Computed values

According to GGA-PBE, Nb2CN (C2/m) has a volume per atom of 11 A^3/atom.
According to HSE06@PBE, ordered SnS1.75Se0.25 (P3m1) ((0001)-plane biaxial strain: +2.4%, cell clamped out of plane) has a theoretical lowest direct band-gap energy E_dir of 1.721 eV.